- amorphous HfO2 with 6.7 OH per nm², reaction [C7H7N]H* + Hf(NMe2)4 → [C7H7N]Hf(NMe2)3* + HNMe2 (Hf(NMe2)4 = tetrakis(dimethylamido)hafnium) at a full inhibitor layer of p-toluidine (bound by toluidine + OH* → C7H8N* + H2O; 4.2 per nm²), less one molecule per cell,, 1.19 nm² cell, gas at 10 Pa: transition-state theory on optB88-vdW//r2SCAN+rVV10 (remark: not checked against measurements; an unconfirmed saddle; one patch of a glass that a learned potential made; other bonds change too; with estimated vibrations) Arrhenius parameter Ea for the rate constant from the adsorbed state at 250 °C 1.99 eV, log10(k/s⁻¹) from the adsorbed state at 250 °C -10.1, log10 of the reverse rate constant in s⁻¹ at 250 °C 9.3, log10 of the reaction probability at 250 °C -19.0
- bare TiN(100), reaction Y(MeCp)3 → C18H20Y* + H* (by C-H scission, on the surface's metal atoms; Y(MeCp)3 = tris(methylcyclopentadienyl)yttrium) at a full inhibitor layer of aniline (bound by aniline → C6H6N* + ½ H2; 4.5 per nm²), 1.78 nm² cell, gas at 10 Pa: transition-state theory on r2SCAN+rVV10 (remark: not checked against measurements; a higher saddle may lie on the way; from a constrained structure, not a true saddle; with estimated vibrations) Arrhenius parameter Ea for the rate constant from the adsorbed state at 250 °C 3.07 eV, log10 of the prefactor of the reaction from the adsorbed state in s⁻¹ at 250 °C 13.3, log10(k/s⁻¹) from the adsorbed state at 250 °C -16.2, log10 of the reaction probability at 250 °C -30.2